With r2SCAN+D3(BJ)-ATM, we obtain for substitutional zinc on the silicon site (6-fold site) in benitoite-type BaSi4O9 (substituted fraction x = 1/8) a substitutional energy of 8.70 eV. Calculations on substitutional molybdenum on the titanium site in zirconium titanium tantalum nitride ZrTiTa2N4 (Pmm2) (substituted fraction x = 1/4) with r2SCAN+SOC yield a substitutional energy of 2.81 eV.